{"compound": "Ti4CrMoN6", "space_group": "C2/m", "method": "r2SCAN", "DOS within ~0.4 eV of EF [states/eV per atom]": 0.356, "spin polarization ratio near the Fermi energy [%]": -9.21, "highest spin moment of any atom [μB]": 2.119}